Calculated properties

According to r2SCAN+rVV10, CO2 adsorbed on the α-quartz SiO2 (0001) surface (9.7 geminal silanols nm⁻²) (coverage 0.70 per nm², intact) (remark: this method missed its lab check) has an E_slab+ads − E_slab − E_ads,free of -0.26 eV.
According to r2SCAN+rVV10, wurtzite GaN with B on 4.17% of the cation sites ((0001) film at -2% biaxial strain, one quasi-random Ga46B2N48 cell) has a Q_Bader(Ga), mean of 1.67 e, a Q_Bader(B), mean of 2.23 e and a Q_Bader(N), mean of -1.70 e.
At the PBE0-D3(BJ)//ωB97X-D3(BJ) level, dissociative electron capture by gaseous GeCl2(CO) to give GeCl(CO)⁻ and atomic chlorine (remark: not checked against measurements) shows a thermochemical onset at 0 K of 2.09 eV.
According to harmonic transition-state theory on optB88-vdW//rev-vdW-DF2, Ni(CO)3* decomposition to Ni(CO)2* + CO* on an Ni-terminated δ-Ni2Si(100) slab with axes labelled so that b < a < c (remark: the same calculation in rev-vdW-DF2 missed its lab check on barriers) has a 200 °C forward rate constant, log10(k/s⁻¹) of 9.6, a 300 °C forward rate constant, log10(k/s⁻¹) of 10.2, a 400 °C forward rate constant, log10(k/s⁻¹) of 10.7 and a common logarithm of the rate constant of the back reaction in s⁻¹ per site, at 300 °C and unit coverages of 8.4.
At the PBEsol ΔSCF on r2SCAN+rVV10 geometries level, a surface Ni atom (bonded to 6 Al and 4 Ni, and to Ti of the adsorbate; 0.1 Å below the adsorbate-free surface's top heavy atom) beside intact adsorbed TiBr4 on clean NiAl(110) surface (coverage 1.08 per nm²) (remark: its lab check passed, but had no case like this) shows a Ni 2p3/2 core-level binding energy relative to E_F (calibrated against one experimental peak) of 853.36 eV and a Ni 2p3/2 relative binding energy (substrate line set to zero) of 0.49 eV.
At the RPBE//rev-vdW-DF2 level, SiH3I adsorbed on Si-terminated NiSi2(111) (remark: the same calculation in rev-vdW-DF2 missed its lab check) shows a chemisorption or physisorption energy (negative if bound) of 0.17 eV and a ΔE_f (vs. SiH4(g), HI(g), H2(g)) of -0.44 eV.
According to DFT-r2SCAN, boron-doped zinc blende Al0.75Sc0.25N, 12.5 at.% on the cation sublattice (stress-free, one quasi-random Al30Sc12B6N48 cell) (remark: not checked against measurements) has a lattice parameter a of 4.433 angstrom.
According to LAK on r2SCAN geometries, an O atom (bonded to 3 In and 1 Ga; 2.97 Å from the defect) at an O vacancy holding two H (charge 0; as two H on metals; the missing O was bonded to 2 In and 2 Zn; nearest metals Zn at 1.9 Å, In at 2.2 Å, Zn at 2.5 Å, In at 2.5 Å and Zn at 3.0 Å) in amorphous InGaZnO_x (In/Ga/Zn molar ratio 3/1/1) (remark: such values missed their lab check; a learned potential made the glass) has a ¹⁷O NMR quadrupolar coupling parameter C_Q of -1.22 MHz.
According to LAK on r2SCAN geometries, an O atom (bonded to 2 Ga and 1 Zn; 2.92 Å from the defect) at an O vacancy (charge 0; the missing O was bonded to 2 In and 1 Ga; nearest metals In at 2.4 Å, In at 2.5 Å, Ga at 3.1 Å, Ga at 3.4 Å and In at 3.5 Å) in reduced-density amorphous InGaZnO4 (ρ = 5.24 g cm⁻³) (remark: such values missed their lab check; a learned potential made the glass) has a ¹⁷O NMR quadrupolar coupling parameter C_Q of 4.06 MHz.
According to ωB97M-V/C-PCM//B3LYP-D4 with no outer waters and a literature proton hydration energy, [Ni(HSO4)(H2O)5]⁺(aq) = [Ni(SO4)(H2O)5](aq) + H⁺(aq) (ligand, in any protonation state: sulfate) (remark: the same calculation in ωB97M-V/SMD missed its lab check) has an acidity constant pK_a at 25 °C of -4.7.
According to r2SCAN-D4//ωB97X-D3(BJ), the electron-impact fragmentation of MoF3Cl gas into the cation MoF2Cl⁺ and the atomic anion F⁻ (remark: not checked against measurements) has a thermochemical onset at 0 K of 10.54 eV.
At the PBEsol at r2SCAN's lattice level, the (H_i–N_O) defect complex in zinc(II) oxide (charge 0, Cs symmetry, local vibrational mode: the highest of 3, mainly a stretch of N-H) shows an ω_harm of 3149 cm⁻¹.
At the PBEsol (partly with r2SCAN force constants) + T-matrix and Boltzmann transport level, Hf_C in 3C-carborundum (charge +2, Hf relaxed off the site, like an interstitial beside a vacancy, no free-carrier scattering, 1e20 defects/cm³) (remark: the same calculation in r2SCAN missed its lab check on dopants that give free carriers; from a small supercell, whose images affect the defect strongly) shows an average inverse relaxation time for phonon-defect scattering at 2 THz (mass term only) of 4.4 ns⁻¹, an average inverse relaxation time for phonon-defect scattering at 3 THz (mass term only) of 63 ns⁻¹, an average inverse relaxation time for phonon-defect scattering at 4 THz (mass term only) of 750 ns⁻¹, an average inverse relaxation time for phonon-defect scattering at 6 THz (mass term only) of 120 ns⁻¹, an average inverse relaxation time for phonon-defect scattering at 8 THz (mass term only) of 66 ns⁻¹ and an average inverse relaxation time for phonon-defect scattering at 12 THz (mass term only) of 94 ns⁻¹.
At the r2SCAN+rVV10 level, a slab model of the orthorhombic Pca21 Hf0.5Zr0.5O2 (010) surface (free-standing, 6 cation layers) (polar axis c, Hf and Zr in alternate planes, with 3 H2O taken up on each face per 27 Å² cell) (remark: not checked against measurements; some molecules are loosely bound and turn easily; sensitive to the arrangement of H; the k-mesh can miss a band edge) shows an E_ea relative to the bulk conduction-band edge (mean of both sides) of 1.75 eV.
At the rev-vdW-DF2 level, the reaction Ru(acac)3* → Ru(acac)2* + acac* on Al-terminated RuAl(100) (acac: acetylacetonate) (remark: this method missed its lab check; the path may rise further; only an estimate, as no saddle converged) shows an E_TS − E_IS, with the adsorbed reactant as initial state of 0.54 eV and an E_a,app (from the gas-phase reactant) of -2.95 eV.
At the transition-state theory on r2SCAN+rVV10 with PBEsol's prefactor level, a single Ru adatom at a B step of stepped Ru(0001) (triangular microfacet, every third step-edge site being Mg) (remark: this method missed its lab check on barriers; the adatom is metastable, as it's lower once it enters or rearranges the surface; the program warned about an electronic state; functionals disagree on its spin; the slab's magnetism may be an artefact; the added element's arrangement is assumed) shows a jump rate per path parallel to the step at its foot, 25 °C of 9.5e-09 s⁻¹, a jump rate per path parallel to the step at its foot, 100 °C of 0.00011 s⁻¹, a jump rate per path parallel to the step at its foot, 250 °C of 5.1 s⁻¹ and a jump rate per path parallel to the step at its foot, 400 °C of 1900 s⁻¹.